Simulation summary

At the DFT (PBEsol) level, B2 Fe5 Ga1 [I4/mcm] shows a N(E) within ~0.4 eV of E_F of 0.846 states/eV per atom, a spin polarization near the Fermi level of -42.47 % and a max. atomic spin moment m_s of 2.064 Bohr magnetons.
At the DFT (PBEsol) level, Fe2 Rh1 Ti1 [F-43m] shows a magnetic moment of 1.2 μB/atom.
According to r2SCAN meta-GGA, Pt1 Zr3 [Pm-3n] has an atomic volume of 20 Å^3/atom.
At the HSE06 hybrid DFT level, Nb1 Sb1 Si1(100) surface [P4/nmm] (9.1 Å thick film) shows a work function φ of 4.4 eV.
At the BEEF-vdW level, V3S5 [P-1] shows a N(E) within ~0.4 eV of E_F of 0.574 states/eV per atom, a spin polarization near the Fermi level of 10.83 % and a max. atomic spin moment m_s of 1.560 Bohr magnetons.
At the r2SCAN meta-GGA level, the (101) surface of V8Cr [I4/mmm] (5.6 Å film) shows a γ_surf of 2.9 J/m^2.
At the r2SCAN meta-GGA level, Ag1 Al3 Cu4(11-20) surface [P3m1] (4.1 Å thick film) shows a work function φ of 4.4 eV.
According to DFT (PBEsol), Mn1 P1 Pd1(100) surface [P4/nmm] (9.1 Å thick film) has a γ_surf of 1.7 J/m^2.